Computed values

| Formula | Symmetry | Theory | Magnetic moment [Bohr magnetons per atom] |
|---|---|---|---|
| NaBaTi₅OsO₁₄ | R3m, no. 160 | r²SCAN+U | 0.00 |